First-principles data

Q: What does HSE06 give for a (110)-oriented surface of Ag$_2$Cr$_2$SnS$_6$ (C2/m, No. 12) (10.3 Å thick film)?
A: The electron affinity is 4.6 eV.

Q: What does HSE06 give for a Cs atom occupying a Rb lattice site in Rb$_2$NiBr$_5$ (I4mm, No. 107) (1-in-8 replacement)?
A: The calculated gap between filled and empty levels is 1.042 eV, the net spin moment of the cell is 4 μB and the largest spin moment on one atom is 1.150 μB.

Task: estimate the HSE06 result for Cl substituting for S in a sheet of SrS2O6 (7.14% Cl).
Answer: calculated widest gap near the Fermi level 2.637 eV, calculated gap between filled and empty levels 2.637 eV, net spin moment of the cell 1 μB and largest spin moment on one atom 0.139 μB

Q: What does HISS give for Ta$_8$Ru (I4/mmm, No. 139)?
A: The calculated band gap is 0.0 eV.

Task: estimate the MACE-MPA-0 (machine-learned potential) result for Y$_2$ScHf$_3$Ir$_6$ (Immm, No. 71) (remark: doubtful: it relaxed to a cell whose proportions differ from the given one's by over 8%).
Answer: bulk modulus 164 GPa

Q: What does r2SCAN give for RhPt$_2$ZnO$_6$ (Cmmm, No. 65)?
A: The density of states within about 0.4 eV of the Fermi level is 0.206 states/eV per atom and the spin polarisation near the Fermi level is -54.37 %.

Task: estimate the BEEF-vdW result for a Ni atom occupying a Pt lattice site (site 5 of 6) in Pt$_6$Pd$_4$Si$_5$ (C2, No. 5) (1-in-12 replacement).
Answer: density of states within about 0.4 eV of the Fermi level 0.371 states/eV per atom

Task: estimate the r2SCAN result for a neutral Mo vacancy in MoFeGa (P$\bar{6}$2m, No. 189) (27-atom supercell, elemental reference states) (remark: doubtful).
Answer: formation energy 0.8 eV

Task: estimate the r2SCAN result for CrFe2Al (P4/mmm).
Answer: calculated band gap 0.0 eV

Q: What does PBEsol give for V$_7$Ge (I4/mmm, No. 139)?
A: The volume is 13 Å³/atom.

Q: What does HISS give for a (110)-oriented surface of Rb$_3$RhH$_6$ (Fm$\bar{3}$m, No. 225) (9.1 Å thick film)?
A: The electron affinity is 1.6 eV.

Task: estimate the PBEsol result for an In atom occupying a Mg lattice site in wurtzite-derived Mg$_2$PN$_3$ (1-in-16 replacement) (remark: doubtful: the moment doesn't fit the electron count, so bands are partly filled on this k-mesh).
Answer: net spin moment of the cell 0.889 μB and largest spin moment on one atom 0.146 μB

Q: What does HSE06 give for a Co atom occupying a Fe lattice site (site 2 of 2) in FeSi$_2$ (Cmce, No. 64) (1-in-8 replacement)?
A: The net spin moment of the cell is 1 μB.

Task: estimate the r2SCAN result for a (010)-oriented surface of monoclinic double perovskite Sr$_2$InNbO$_6$ (5.8 Å thick film).
Answer: surface energy 1.1 J/m2

Q: What does r2SCAN+D3(BJ)+SOC give for a free-standing 2D crystal of ordered PtSe$_{1.5}$Te$_{0.5}$ (Pm, No. 6) (3 monolayers) (remark: doubtful)?
A: The work function is 4.3 eV.

Task: estimate the HSE06 result for a neutral C-on-N antisite (next to 2 Nb and 4 Ti) in Ti2Nb2CN3 (P4/mmm) (32-atom cell).
Answer: density of states within about 0.4 eV of the Fermi level 0.330 states/eV per atom